First-principles data

DD-PBE0 on HSE06 geometries predicts that C incorporated on the O sublattice paired with Mg incorporated on the Hf sublattice (CO–MgHf) in monoclinic HfO<sub>2</sub> [P2<sub>1</sub>/c] (defect charge 0, spin quantum number 1, O lattice site coordinated to 3 Hf, ⟨d⟩ = 2.08 Å, point symmetry approx. C1) (remark: such values missed their lab check; the ground state is unsure; not corrected for spin contamination) has a D<sub>SS</sub> of 17039 MHz and a spin-spin ZFS parameter abs(E<sub>SS</sub>) of 155 MHz. DFT-HSE06 gives Cd incorporated on the Si sublattice (CdSi) in 4H-SiC (4H, q = 0, S = 1, Si(h) site, approx. Cs symmetry) (remark: such values missed their lab check; not corrected for spin contamination; values under 150 MHz may be the supercell's) a D<sub>SS</sub> of 1681 MHz and a spin-spin ZFS parameter abs(E<sub>SS</sub>) of 57 MHz. r²SCAN on HSE06 geometries predicts that a substitutional Be impurity paired with a monovacancy (BeC–VC) in cubic diamond (C) (net charge -2, S = 1 spin state, roughly trigonal (C_3v)) (remark: such values missed their lab check; not corrected for spin contamination) has a D<sub>SS</sub> of 2813 MHz and a spin-spin ZFS parameter abs(E<sub>SS</sub>) of 0.00 MHz. DFT-HSE06 predicts that Li incorporated on the Mg sublattice paired with N incorporated on the O sublattice (LiMg–NO) in MgO (charge 0, spin 1, approx. C2v) (remark: such values missed their lab check; not corrected for spin contamination; values under 150 MHz may be the supercell's) has a D<sub>SS</sub> of 40127 MHz and a spin-spin ZFS parameter abs(E<sub>SS</sub>) of 139 MHz.